| Compound | Space group | Functional | Remark | E_mix (ref. BP and BAs, both P63mc) [meV/atom] |
|---|---|---|---|---|
| B4As3P | P6_3mc, no. 186 | Hartree-Fock | doubtful: it includes the strain energy of another functional's geometry | 7.496 |